Simulation summary

Calculations on dissolved Co in Hf (P63/mmc) with PBEsol on r2SCAN geometries (remark: the same calculation in r2SCAN missed its lab check on differences between solutes; this route is in doubt) yield an equilibrium activation energy for diffusion by the vacancy mechanism, relative to its most stable site of 3.04 eV. Calculations on Li impurity in elemental ruthenium (#194) with PBEsol on r2SCAN geometries (remark: the same calculation in r2SCAN missed its lab check on differences between solutes) yield an equilibrium activation energy for diffusion by the vacancy mechanism, relative to its most stable site of 4.83 eV. With optB86b-vdW on r2SCAN geometries, we obtain for dissolved Cu in Rh (Fm-3m) (remark: the same calculation in r2SCAN missed its lab check on differences between solutes) an equilibrium activation energy for diffusion by the vacancy mechanism, relative to its most stable site of 3.67 eV. Calculations on Na impurity in molybdenum (#229) with RPBE on r2SCAN geometries (remark: the same calculation in r2SCAN missed its lab check on differences between solutes) yield an equilibrium activation energy for diffusion by the vacancy mechanism, relative to its most stable site of 3.71 eV. Calculations on Ru impurity in iridium (#225) with RPBE on r2SCAN geometries (remark: the same calculation in r2SCAN missed its lab check on differences between solutes) yield an equilibrium activation energy for diffusion by the vacancy mechanism, relative to its most stable site of 4.08 eV. With RPBE on r2SCAN geometries, we obtain for Si impurity in titanium (#194) (remark: the same calculation in r2SCAN missed its lab check on differences between solutes) an equilibrium activation energy for diffusion by the vacancy mechanism, relative to its most stable site of 3.06 eV. Calculations on Mo impurity in zirconium (#194) with RPBE on r2SCAN geometries (remark: the same calculation in r2SCAN missed its lab check on differences between solutes; this route is in doubt) yield an equilibrium activation energy for diffusion by the vacancy mechanism, relative to its most stable site of 2.49 eV. With optB86b-vdW on r2SCAN geometries, we obtain for Co impurity in rhenium (#194) (remark: the same calculation in r2SCAN missed its lab check on differences between solutes) an equilibrium activation energy for diffusion by the vacancy mechanism, relative to its most stable site of 5.22 eV. Calculations on dissolved Hf in Cu (Fm-3m) with optB86b-vdW on r2SCAN geometries (remark: the same calculation in r2SCAN missed its lab check on differences between solutes) yield an equilibrium activation energy for diffusion by the vacancy mechanism, relative to its most stable site of 1.57 eV. With PBEsol on r2SCAN geometries, we obtain for dissolved Ru in Ta (Im-3m) (remark: the same calculation in r2SCAN missed its lab check on differences between solutes) an equilibrium activation energy for diffusion by the vacancy mechanism, relative to its most stable site of 4.90 eV. With PBEsol on r2SCAN geometries, we obtain for Co impurity in wolfram (#223) (remark: the same calculation in r2SCAN missed its lab check on differences between solutes) an equilibrium activation energy for diffusion by the vacancy mechanism, relative to its most stable site of 6.54 eV.